Computed values

| Compound | Space group | System | Theory | Result |
|---|---|---|---|---|
| NiAuAl | I-4m2 | - | MACE-MPA-0 (machine-learned potential) | frequency of the lowest Γ-point optical mode (negative values denote imaginary frequencies) 144.2 cm-1 |
| 1T-NbSe2 | - | - | LDA | frequency of the lowest Γ-point optical mode (negative values denote imaginary frequencies) 152.0 cm-1 |
| InGaAl2O6 | Cm | - | SevenNet-0 (machine-learned potential) | frequency of the lowest Γ-point optical mode (negative values denote imaginary frequencies) 93.61 cm-1 |
| Ga4SeS3 | P3m1 | -0.8% biaxial strain in the (0001) plane | PBE+D3(BJ) | frequency of the lowest Γ-point optical mode (negative values denote imaginary frequencies) 19.32 cm-1; mean high-frequency relative permittivity 6.843; long-wavelength refractive index n∞ averaged over polarisation directions 2.616 |
| Co2IrSi6 | P-3m1, trigonal | - | SevenNet-0 (machine-learned potential) | frequency of the lowest Γ-point optical mode (negative values denote imaginary frequencies) 26.03 cm-1 |
| Mg3SeTe2 | Imm2, orthorhombic | +1.5% biaxial strain parallel to (010) | r2SCAN | frequency of the lowest Γ-point optical mode (negative values denote imaginary frequencies) 56.66 cm-1 |
| C | - | free-standing 2D crystal, uniaxial strain of +3% parallel to the shortest primitive vector, no Poisson relaxation | PBE | frequency of the lowest Γ-point optical mode (negative values denote imaginary frequencies) 870.4 cm-1 |
| Co2PBr | P-6m2, hexagonal | -0.5% biaxial strain parallel to (0001) | MACE-MPA-0 (machine-learned potential) | frequency of the lowest Γ-point optical mode (negative values denote imaginary frequencies) 58.17 cm-1 |